DFT results

harmonic transition-state theory on rev-vdW-DF2 run on the reaction CH2C(O)NC* + O* → CHC(O)NC* + OH* on Ru(10-15) (remark: this method missed its lab check on barriers) finished: 200 °C forward rate constant per site at unit coverages, log10(k/s⁻¹) = -1.7, 300 °C forward rate constant per site at unit coverages, log10(k/s⁻¹) = 0.9, 400 °C forward rate constant per site at unit coverages, log10(k/s⁻¹) = 2.7, log10 of the reverse rate constant in s⁻¹ at 300 °C, per site at unit coverages = 5.2
r2SCAN+rVV10 run on amorphous organosilica (SiCOH) with a quarter of its siloxane linkages replaced by Si-CH2-Si (represented by Si32C16O48H32), reaction Si-O + NH3 → Si-NH2 + H-O of one molecule with one Si-O bond, at one 1.64 Å bond picked as typical, with the attacked Si bonded to 2 O and 2 C, and the leaving O to 2 Si at an angle of 131° to the bond, before the molecule comes (remark: the glass is a bond-switching model) finished: Bader atomic charge Q of the attacked silicon centre = 3.03 e, q_Bader(leaving O) = -1.64 e
LAK on r2SCAN geometries run on amorphous InGaZnO_x (In/Ga/Zn molar ratio 1/2/1), O atom (bonded to 1 In and 2 Ga at 1.85 to 2.10 Å), defect-free, melt-quenched sample 4 (remark: such values missed their lab check; a learned potential made the glass) finished: ¹⁷O quadrupole coupling C_Q (eQV_zz/h) = 5.05 MHz
harmonic transition-state theory on optB88-vdW//rev-vdW-DF2 run on surface reaction H2* + I* → HI* + H* on the Al/Sc-terminated Al3Sc(111) surface (remark: the same calculation in rev-vdW-DF2 missed its lab check on barriers; a lower path, on which other bonds change too, may exist) finished: 200 °C forward rate constant per site at unit coverages, log10(k/s⁻¹) = -3.3, 300 °C forward rate constant per site at unit coverages, log10(k/s⁻¹) = -0.6, 400 °C forward rate constant per site at unit coverages, log10(k/s⁻¹) = 1.4, log10 of the reverse rate constant in s⁻¹ at 300 °C, per site at unit coverages = 10.1
HSE06//r2SCAN+rVV10 run on fluorinated bixbyite In2O3(111), with 3.4 bridging F per nm², after adsorbing 4.5 HF per nm², removal of one surface atom as InF3(g), 1.78 nm² cell (remark: not checked against measurements; a rebuilt layer, which a real surface needn't reach; an upper bound) finished: removal energy of the most easily removed site found, with surface species providing any ligands = 3.33 eV
harmonic transition-state theory on rev-vdW-DF2 run on reaction Co(iPr-amd)* → Co(CH3CH(CH2)NC(CH3)NCH(CH3)CH3)* + H* on Co(0001), iPr-amd: N,N'-diisopropylacetamidinate (remark: this method missed its lab check on barriers) finished: log10 of the rate constant of the forward reaction in s⁻¹ at 200 °C = 5.3, log10 of the rate constant of the forward reaction in s⁻¹ at 300 °C = 6.7, log10 of the rate constant of the forward reaction in s⁻¹ at 400 °C = 7.7, log10 of the reverse rate constant in s⁻¹ at 300 °C, per site at unit coverages = 5.2
r2SCAN ΔSCF on r2SCAN+rVV10 geometries run on hydroxylated monoclinic HfO2(-111), with 2.3 terminal OH and 2.3 bridging OH per nm², O atom (in C9H24HfN3O3; bonded to H and O; donating an H bond to O) of the adsorbed product of the step O-Hf(NEtMe)3* + O3 → O-Hf(NEtMe)2(NMeCHMe-OOOH)* (earlier: Hf(NEtMe)4 binds at O-H and loses NEtMe as HNEtMe), coverage 0.76 per nm² (remark: its lab check passed, but had no case like this; the product may have lower forms) finished: initial-state O 1s chemical shift referenced to the substrate signal = 3.00 eV
HSE06-D3//r2SCAN+rVV10 run on Al(NMe2)3 adsorbed on hydroxylated anatase TiO2(001), with 4.7 terminal OH per nm², coverage 0.78 per nm², intact (remark: not checked against measurements; the real surface's reconstruction is left out; counts from the monomer, though the vapour can be largely dimers; at best metastable, as a reacted form is lower in r2SCAN+rVV10) finished: ΔE_ads (negative means binding) = -2.15 eV